Calculated properties

InGa4Sb2P3 (space group Cm)
functional: GAM
remark: doubtful: the gap is so narrow that the bands may be inverted
me*: 0.04 m_e

Au2SnGeAs2 (space group P1)
functional: MACE-MPA-0 (machine-learned potential)
volume per atom: 24.8 Å³/atom

PtRh (space group R-3m)
functional: optB88-vdW
density of states within about 0.4 eV of the Fermi energy: 1.650 states/eV per atom

CsCl-type RhIn (space group Pm-3m), +1.6% biaxial strain in the (110) plane, other dimensions held
functional: OFR2
density of states within about 0.2 eV of the Fermi energy: 0.622 states/eV per atom
⟨vF⟩: 3.942 10⁵ m/s
energy relative to the unstrained structure: 8.962 meV/atom
average in-plane stress (σxx + σyy)/2 (tensile > 0): 5.574 GPa

Ca6ZrSe8 (space group Fm-3m), at p = 2 GPa
functional: r²SCAN
remark: without LO-TO splitting
top zone-centre optical mode: 274 cm-1

Sr2MgSbAs (space group Cmc21)
functional: PBEsol
polycrystalline longitudinal elastic wave velocity vl: 4.061 km/s
aggregate shear-wave velocity VS: 2.359 km/s
Debye temperature from elastic constants: 249.2 K

Ba3Sr (space group P4/mmm)
functional: PBEsol
ρ × λ parallel to the c axis: 31.73 10⁻¹⁶ Ω m²

La2ZnGa (space group Pmm2)
functional: PET-MAD-S 1.6 (machine-learned potential)
remark: without LO-TO splitting
top zone-centre optical mode: 160 cm-1